Crystal & Space group & System & Functional & Result \\
\hline
ordered GaP$_{0.8}$As$_{0.2}$ & No. 160 & +3% shear strain between [0001] and [1-100] & GGA-PBEsol & energy relative to the unstrained cell 2.594 meV/atom; shear stress 1.295 GPa \\
FeMgCaH$_6$ & No. 216 & -0.75% biaxial strain in the (110) plane & GGA-PBEsol & energy relative to the unstrained cell 0.638 meV/atom; mean in-plane stress, positive in tension -1.196 GPa \\
Ag$_2$SrSi$_2$ & No. 139 & +3% biaxial strain in the (001) plane, other dimensions held & PET-MAD-S 1.6 (machine-learned potential) & energy relative to the unstrained cell 16.42 meV/atom; mean in-plane stress, positive in tension 4.058 GPa \\
MgCuP & Pnma & -1% biaxial strain in the (100) plane & GGA-PBEsol & energy relative to the unstrained cell 2.202 meV/atom; mean in-plane stress, positive in tension -2.381 GPa \\